First-principles data

When a surface O atom (bonded to 2 Si; 1.9 Å below the surface's top heavy atom; one of 12 alike) of α-cristobalite SiO2(101) with 4.9 single silanols per nm² is calculated with PBEsol ΔSCF on r2SCAN+rVV10 geometries (remark: its lab check passed, but had no case like this), the core-level O 1s binding energy (from the vacuum level, calibrated to one measured line) is 538.03 eV and the core-level O 1s binding-energy shift (relative to the substrate's own line) is 0.09 eV.